DFT results

Crystal  Space group  System  Method  Calculated energy band gap [eV]
AsSbSTe2  R3m, No. 160  freestanding sheet, 3-layer slab  PBE0@PBE  1.2
Cd2SSe  P4/mmm  (110) surface, 5.5 Å film  RPBE  0.9